Calculated properties

crystal, symmetry, case, theory, remark, result
"dried amorphous SiO2, with strained, exposed Si and 1.4 free OH per nm²", -, "C atom (bonded to H and 2 C; C-C 1.36 to 1.44 Å; one of 2 alike) of intact adsorbed MgCp2, coverage 0.69 per nm²", PBEsol ΔSCF on r2SCAN+rVV10 geometries, "not checked against measurements; one small patch, and a learned potential made the glass; the surface is metastable, as it has a lower form; partly dissociated, with a bond stretched by over 18%; at best metastable, as a reacted form is lower", "core-level C 1s binding-energy shift (relative to C bonded to H, 2 C and Mg in gaseous MgCp2) 0.67 eV"
"p(2×1)-O/W(110) (0.5 ML, threefold hollow)", -, "C atom (in C2H5S; bonded to 2 H, C and S) of reacted EtSH (split into C2H5S (on W) and H (on W)), coverage 0.88 per nm²", PBEsol ΔSCF on r2SCAN+rVV10 geometries, not checked against measurements; other products may be lower, "core-level C 1s binding-energy shift (relative to C bonded to 2 H, C and S in gaseous EtSH, after adding the adsorbate-free surface's work function) -1.68 eV"
"O-covered Ir(111) (0.25 ML, fcc sites, 2×2)", -, "C atom (bonded to 3 H and Si; C-Si 1.91 Å) of intact adsorbed SiMe3(NHSiMe3), coverage 0.98 per nm²", r2SCAN ΔSCF on r2SCAN+rVV10 geometries, not checked against measurements, "core-level C 1s binding-energy shift (relative to C bonded to 3 H and Si in gaseous SiMe3(NHSiMe3), 1.87 Å from its heavy neighbour, after adding the adsorbate-free surface's work function) -0.82 eV; initial-state part of the C 1s shift (relative to C bonded to 3 H and Si in gaseous SiMe3(NHSiMe3), 1.87 Å from its heavy neighbour, after adding the adsorbate-free surface's work function) 1.85 eV; final-state (screening) part of the C 1s shift (relative to C bonded to 3 H and Si in gaseous SiMe3(NHSiMe3), 1.87 Å from its heavy neighbour, after adding the adsorbate-free surface's work function) -2.67 eV"
bare Mo(110), -, "C atom (bonded to H and 2 C, and to Mo of the surface; C-C 1.43 to 1.45 Å, C-surface Mo 2.20 Å; one of 2 alike) of intact adsorbed pyridine, coverage 0.89 per nm²", RPBE ΔSCF on r2SCAN+rVV10 geometries, not checked against measurements, "core-level C 1s binding-energy shift (relative to C bonded to H and 2 C in gaseous pyridine, the lower in binding energy of 2 such, after adding the adsorbate-free surface's work function) -2.18 eV"
"Si(100)-(2×1), with one Br on each dimer atom", -, "C atom (in C2H6Ga; bonded to 3 H and Ga; one of 2 alike) of reacted GaMe3 (split into C2H6BrGa (with Br from the slab, with no bond to the surface) and CH3 (on Si)), coverage 0.85 per nm²", PBEsol ΔSCF on r2SCAN+rVV10 geometries, not checked against measurements; other products may be lower, core-level C 1s binding-energy shift (relative to C bonded to 3 H and Ga in gaseous GaMe3) -0.57 eV
amorphous HfO2 with 6.7 OH per nm², -, "C atom (in C9H17N2Zr; bonded to H, 2 C and Zr; one of 5 alike) of the adsorbed product of the step O-H* + ZrCp(NMe2)3 → O-Zr(C5H5)(NMe2)2* + HNMe2, coverage 0.84 per nm²", PBEsol ΔSCF on r2SCAN+rVV10 geometries, "not checked against measurements; one small patch, and a learned potential made the glass; the product may have lower forms", "core-level C 1s binding-energy shift (relative to C bonded to H, 2 C and Zr in gaseous ZrCp(NMe2)3) -0.92 eV"
bare GaAs (110) substrate, -, "C atom (in C6H18N3Ti; bonded to 3 H and N; one of 6 alike) of the adsorbed product of the step Ti(NMe2)4 → Ti(NMe2)3* + NMe2*, coverage 0.74 per nm²", PBEsol ΔSCF on r2SCAN+rVV10 geometries, not checked against measurements; the product may have lower forms, "core-level C 1s binding-energy shift (relative to C bonded to 3 H and N in gaseous Ti(NMe2)4, a mean over 8 such atoms) -0.08 eV"
C, Fd-3m, "Al on C's site next to As on C's site, charge +2, atom: C with 3 C at 1.52 to 1.55 Å and 1 As at 1.83 Å, 1.8 Å from the defect", HSE06 ΔSCF on r2SCAN geometries, such values missed their lab check; one k-point can split like atoms by about 0.3 eV, core-level C 1s binding-energy shift (relative to the perfect crystal) 0.99 eV
bare (0001)-oriented cobalt surface, -, "C atom (in CH3; bonded to 3 H, and to 3 Co of the surface) of the adsorbed product of the step GaMe3 → GaMe2* + Me*, coverage 1.19 per nm²", PBEsol ΔSCF on r2SCAN+rVV10 geometries, not checked against measurements; the product may have lower forms, "core-level C 1s binding-energy shift (relative to C bonded to 3 H and Ga in gaseous GaMe3, after adding the adsorbate-free surface's work function) -0.64 eV"
"hydroxylated wurtzite ZnO(10-10), with 3.0 terminal OH, 3.0 bridging OH and 3.0 H2O per nm²", -, "C atom (in C5HF6O2; bonded to H and 2 C) of reacted hexafluoroacetylacetone (enol) (split into C5HF6O2 (on Zn) and H (on O)), coverage 0.75 per nm²", HSE06 ΔSCF on r2SCAN+rVV10 geometries, not checked against measurements; other products may be lower, core-level C 1s binding-energy shift (relative to C bonded to H and 2 C in gaseous Hhfac) -2.17 eV
bare MgO(100), -, "C atom (bonded to O and Mo; one of 5 alike) of intact adsorbed Mo(CO)6, coverage 0.71 per nm²", r2SCAN ΔSCF on r2SCAN+rVV10 geometries, "not checked against measurements; a bond of the surface opens; less sure, as electrons probably drifted into a level that the hole pulls down", core-level C 1s binding-energy shift (relative to C bonded to O and Mo in gaseous hexacarbonylmolybdenum) -2.29 eV; final-state (screening) part of the C 1s shift (relative to C bonded to O and Mo in gaseous hexacarbonylmolybdenum) -1.19 eV
bare (111)-oriented copper surface, -, "C atom (bonded to 3 H and C; one of 6 alike) of intact adsorbed W(NtBu)2(NMe2)2, coverage 0.67 per nm²", r2SCAN ΔSCF on r2SCAN+rVV10 geometries, "not checked against measurements; the hole is probably overscreened in this small cell; a charge-transfer final state, so the main line may lie higher", "core-level C 1s binding-energy shift (relative to C bonded to 3 H and C in gaseous W(NtBu)2(NMe2)2, after adding the adsorbate-free surface's work function) 0.21 eV; final-state (screening) part of the C 1s shift (relative to C bonded to 3 H and C in gaseous W(NtBu)2(NMe2)2, after adding the adsorbate-free surface's work function) -1.39 eV"
bare monoclinic-phase ZrO2 (-111) substrate, -, "C atom (bonded to 2 H, C and Zn) of intact adsorbed ZnEt2, coverage 0.75 per nm²", PBEsol ΔSCF on r2SCAN+rVV10 geometries, not checked against measurements, "core-level C 1s binding-energy shift (relative to C bonded to 2 H, C and Zn in gaseous ZnEt2) -0.78 eV"
clean NiSi(010) surface (indexed in Pnma with b as the shortest axis), -, "C atom (bonded to N and 3 C; one of 2 alike) of intact adsorbed W(NtBu)2(NMe2)2, coverage 0.44 per nm²", RPBE ΔSCF on r2SCAN+rVV10 geometries, "not checked against measurements; the thin slab distorts; the surface is metastable, as it has a lower form; partly dissociated, with a bond stretched by over 18%", "core-level C 1s binding-energy shift (relative to C bonded to N and 3 C in gaseous W(NtBu)2(NMe2)2, after adding the adsorbate-free surface's work function) -0.25 eV"
anatase TiO2(001) hydroxylated to 4.7 terminal OH groups/nm², -, "C atom (bonded to 2 N, and to Ti of the surface) of intact adsorbed 1,3-dimethylimidazol-2-ylidene, coverage 0.78 per nm²", PBEsol ΔSCF on r2SCAN+rVV10 geometries, "not checked against measurements; the real surface's full reconstruction is left out; at best metastable, as a reacted form is lower", core-level C 1s binding-energy shift (relative to C bonded to 2 N in gaseous IMe) 0.89 eV
clean C54 TiSi2(001) surface, -, "C atom (bonded to 3 H and N, and to Ti of the surface; one of 2 alike) of intact adsorbed Ta(NMe2)5, coverage 0.64 per nm²", RPBE ΔSCF on r2SCAN+rVV10 geometries, "not checked against measurements; the thin slab distorts; the surface is metastable, as it has a lower form; at best metastable, as a reacted form is lower", "core-level C 1s binding-energy shift (relative to C bonded to 3 H and N in gaseous Ta(NMe2)5, after adding the adsorbate-free surface's work function) -1.11 eV"
bare (111)-oriented aluminum surface, -, "C atom (bonded to 2 H, O and C; one of 4 alike) of intact adsorbed Si(OEt)4, coverage 0.91 per nm²", r2SCAN ΔSCF on r2SCAN+rVV10 geometries, not checked against measurements; the hole is probably overscreened in this small cell, "core-level C 1s binding-energy shift (relative to C bonded to 2 H, O and C in gaseous Si(OEt)4, after adding the adsorbate-free surface's work function) -0.33 eV; final-state (screening) part of the C 1s shift (relative to C bonded to 2 H, O and C in gaseous Si(OEt)4, after adding the adsorbate-free surface's work function) -1.71 eV"
SiO2/4H-SiC (polar faces), -, C atom (bonded to 1 H at 1.08 Å and 3 Si at 1.85 to 1.86 Å; bonded to the added H; 3.9 Å into the 4H-SiC from the interface at the Si face (0001) of 4H-SiC) at a Si vacancy with added 3 H (charge -1; 3.4 Å into the 4H-SiC from the interface at the Si face (0001) of 4H-SiC) in a stack, r2SCAN ΔSCF on HSE06 geometries, atoms' shifts narrowly missed their lab check; one small model of the interface, core-level C 1s binding-energy shift (relative to the mean line inside the 4H-SiC without the defect) -0.49 eV
"O-covered Pt(111) (0.25 ML, fcc sites, 2×2)", -, "C atom (in C9H9O3Ru; bonded to O and Ru, and to Pt of the surface; C-O 1.17 Å, C-Ru 2.00 Å, C-surface Pt 2.04 Å) of the adsorbed product of the step Ru(dmbd)(CO)3 → C9H9O3Ru* + H* (Ru(dmbd)(CO)3 dissociates at a C-H bond of one of the diene's methyls; dmbd = 2,3-dimethylbutadiene), coverage 0.94 per nm²", RPBE ΔSCF on r2SCAN+rVV10 geometries, not checked against measurements; the program warned about the relaxation's electronic state; the product may have lower forms, "core-level C 1s binding-energy shift (relative to C bonded to O and Ru in gaseous Ru(dmbd)(CO)3, after adding the adsorbate-free surface's work function) -1.11 eV"
adsorbate-free β-Si3N4(0001), -, "C atom (in C6H14NSi; bonded to H, N and 2 C; one of 2 alike) of reacted SiH3(NiPr2) (split into C6H14NSi (on N and Si), H (on Si) and 2 × H (on N)), coverage 0.67 per nm²", r2SCAN ΔSCF on r2SCAN+rVV10 geometries, "not checked against measurements; the surface is metastable, as it has a lower form; other products may be lower", "core-level C 1s binding-energy shift (relative to C bonded to H, N and 2 C in gaseous SiH3(NiPr2)) -0.29 eV; initial-state part of the C 1s shift (relative to C bonded to H, N and 2 C in gaseous SiH3(NiPr2)) 0.90 eV; final-state (screening) part of the C 1s shift (relative to C bonded to H, N and 2 C in gaseous SiH3(NiPr2)) -1.19 eV"
"H/Ru(0001) (1 ML, fcc hollow)", -, "C atom (bonded to F, and to 3 Ru of the surface) of intact adsorbed CF, coverage 0.99 per nm²", PBEsol ΔSCF on r2SCAN+rVV10 geometries, "not checked against measurements; at best metastable, as a reacted form is lower; a bond of the surface opens", "core-level C 1s binding-energy shift (relative to C bonded to 4 H in gaseous CH4, after adding the adsorbate-free surface's work function) -0.58 eV"
4H-SiC, P63mc, "As on Si's site next to a vacancy of Si, 4H polytype, charge -3, on the Si site with 4 C at 1.88 to 1.89 Å and the Si site with 4 C at 1.89 to 1.90 Å, atom: C with 2 Si at 1.79 Å and 1 As at 1.82 Å, 1.8 Å from the defect", HSE06 ΔSCF on r2SCAN geometries, such values missed their lab check, core-level C 1s binding-energy shift (relative to the same site in the perfect crystal) -2.12 eV; core-level C 1s binding-energy shift (relative to the mean over C's sites in the perfect crystal) -2.14 eV
hydroxyl-terminated bixbyite Y2O3(111) with 3.1 bridging OH groups per square nanometer, -, "C atom (in C6H6N; bonded to H and 2 C; C-C 1.39 to 1.40 Å) of the adsorbed product of the step OH* + aniline → NHPh* + H2O, coverage 0.52 per nm²", r2SCAN ΔSCF on r2SCAN+rVV10 geometries, not checked against measurements; the product may have lower forms, "core-level C 1s binding-energy shift (relative to C bonded to H and 2 C in gaseous aniline, C-C 1.39 to 1.40 Å) -1.48 eV; initial-state part of the C 1s shift (relative to C bonded to H and 2 C in gaseous aniline, C-C 1.39 to 1.40 Å) -0.22 eV; final-state (screening) part of the C 1s shift (relative to C bonded to H and 2 C in gaseous aniline, C-C 1.39 to 1.40 Å) -1.26 eV"
clean c-TaN(100) with a distorted structure, -, "C atom (bonded to 2 H, O and C; one of 4 alike) of intact adsorbed Si(OEt)4, coverage 0.65 per nm²", PBEsol ΔSCF on r2SCAN+rVV10 geometries, "not checked against measurements; the thin slab distorts; the surface is metastable, as it has a lower form; the slab is probably too thin, so it may be 0.4 eV off; the hole is probably overscreened in this small cell", "core-level C 1s binding-energy shift (relative to C bonded to 2 H, O and C in gaseous Si(OEt)4, after adding the adsorbate-free surface's work function) -1.26 eV"
bare hexagonal La2O3(0001), -, "C atom (bonded to H and 2 C, and to La of the surface; one of 2 alike) of intact adsorbed aniline, coverage 0.83 per nm²", HSE06 ΔSCF on r2SCAN+rVV10 geometries, "not checked against measurements; a little less sure, as it converged slowly", "core-level C 1s binding-energy shift (relative to C bonded to H and 2 C in gaseous aniline, C-C 1.39 Å, the higher in binding energy of 2 such) -0.29 eV"
hydroxyl-terminated bixbyite In2O3(111) with 3.4 bridging OH groups per square nanometer, -, "C atom (in C2H6In; bonded to 3 H and In; C-In 2.14 Å) of the adsorbed product of the step O-H* + InMe3 → O-InMe2* + CH4, coverage 0.56 per nm²", r2SCAN ΔSCF on r2SCAN+rVV10 geometries, not checked against measurements; the product may have lower forms, core-level C 1s binding-energy shift (relative to C bonded to 3 H and In in gaseous InMe3) -1.46 eV; initial-state part of the C 1s shift (relative to C bonded to 3 H and In in gaseous InMe3) -0.42 eV; final-state (screening) part of the C 1s shift (relative to C bonded to 3 H and In in gaseous InMe3) -1.04 eV
gaseous butylamine (BuNH2), -, "C atom (bonded to 2 H, N and C), isolated molecule", CCSD(T) with a fixed core hole on r2SCAN+rVV10 geometries, -, core-level C 1s binding-energy shift (relative to C bonded to 4 H in gaseous CH4) 0.41 eV
bare TiN(100), -, "C atom (bonded to 3 H and Al) of intact adsorbed AlMeCl2, coverage 0.86 per nm²", r2SCAN ΔSCF on r2SCAN+rVV10 geometries, not checked against measurements, "core-level C 1s binding-energy shift (relative to C bonded to 3 H and Al in gaseous AlMeCl2, after adding the adsorbate-free surface's work function) -3.09 eV; initial-state part of the C 1s shift (relative to C bonded to 3 H and Al in gaseous AlMeCl2, after adding the adsorbate-free surface's work function) -1.12 eV; final-state (screening) part of the C 1s shift (relative to C bonded to 3 H and Al in gaseous AlMeCl2, after adding the adsorbate-free surface's work function) -1.97 eV"
surface-hydroxylated (0001) α-Al2O3 (areal density of bridging OH = 15.3 nm⁻²), -, "C atom (in C7H9Ru; bonded to H, 2 C and Ru; one of 4 alike) of the adsorbed product of the step O-H* + Ru(EtCp)2 → O-Ru(EtCp)* + EtCpH, coverage 0.73 per nm²", r2SCAN ΔSCF on r2SCAN+rVV10 geometries, not checked against measurements; the product may have lower forms, "core-level C 1s binding-energy shift (relative to C bonded to H, 2 C and Ru in gaseous Ru(EtCp)2, the lower in binding energy of 2 such) -1.32 eV; initial-state part of the C 1s shift (relative to C bonded to H, 2 C and Ru in gaseous Ru(EtCp)2, the lower in binding energy of 2 such) -0.70 eV; final-state (screening) part of the C 1s shift (relative to C bonded to H, 2 C and Ru in gaseous Ru(EtCp)2, the lower in binding energy of 2 such) -0.62 eV"
"bare Ge(100), with buckled dimers (p(2×2))", -, "C atom (bonded to 2 H, C and Ga; C-C 1.53 Å, C-Ga 1.98 Å; one of 2 alike) of intact adsorbed GaEt3, coverage 0.78 per nm²", HSE06 ΔSCF on r2SCAN+rVV10 geometries, "not checked against measurements; at best metastable, as a reacted form is lower", "core-level C 1s binding-energy shift (relative to C bonded to 2 H, C and Ga in gaseous GaEt3) -1.48 eV"
amorphous Ta2O5 with 4.7 OH groups/nm², -, "C atom (bonded to 3 H and C) of intact adsorbed acetic acid, coverage 0.79 per nm²", PBEsol ΔSCF on r2SCAN+rVV10 geometries, "not checked against measurements; one small patch, and a learned potential made the glass; the surface is metastable, as it has a lower form; at best metastable, as a reacted form is lower", core-level C 1s binding-energy shift (relative to C bonded to 3 H and C in gaseous AcOH) -1.16 eV